DFT results

We ran r2SCAN meta-GGA on LaAl4 (space group Imma) and found that its resistivity–mean free path product along the worst axis is 32.6 ×10⁻¹⁶ Ω m².

We ran r2SCAN meta-GGA on SrSc(PO$_{4}$)$_{2}$ (space group C2/m, #12) and found that its modulus of rigidity is 26.4 GPa, its elastic modulus is 69.3 GPa, its lateral contraction ratio ν is 0.31, its mass density is 3.22 g cm⁻³, its K is 52.1 GPa and its elastic anisotropy (universal index) is 2.6.